DFT results

compound & symmetry & method & result \\
\hline
InGa2AlO6 & Pna21 & DFT (r2SCAN) & bulk elastic modulus 119 GPa \\
Ra10(PO4)6S & P-3 & DFT (r2SCAN) & G-modulus 26 GPa; elastic modulus 68 GPa \\
SbSeBr & Pnma & rev-vdW-DF2 & ω$_{max}$(Γ) without LO-TO splitting 208 1/cm; ν (strongest Raman line) 199.7 1/cm \\
Ti$_5$GaSb$_3$ & P6$_3$/mcm & DFT (r2SCAN) & calculated band gap E$_g$ 0.00 eV \\